CrHfTe4 (No. 10); r2SCAN+rVV10; formation energy: -0.65 eV/atom
Na3YSc2S6 (No. 12); r2SCAN; formation energy: -2.05 eV/atom
Ir3Sn7 (No. 229); r2SCAN; formation energy: -0.25 eV/atom
Ti2V4As3N3 (No. 15); r2SCAN; formation energy: -1.08 eV/atom
MgS (P42/mnm); r2SCAN; formation energy: -1.63 eV/atom [expt.: MgS (Fm-3m): formation enthalpy = -346 kJ/mol (298.15 K)]
BaAg3Bi2 (C2/m); r2SCAN+rVV10; formation energy: -0.34 eV/atom
C38H34Br2P2Pd (P-1); r2SCAN+rVV10; formation energy: -0.03 eV/atom
Li2PbZnO4 (No. 10); r2SCAN; formation energy: -1.55 eV/atom
UHBr2 (P63/mmc); r2SCAN+rVV10; formation energy: -1.37 eV/atom
K3Y(PO4)2 (P-3m1); r2SCAN; formation energy: -2.81 eV/atom
MgZr3O (Pm-3m); r2SCAN; formation energy: -1.10 eV/atom
La2Ir2Al (Immm); r2SCAN; formation energy: -0.84 eV/atom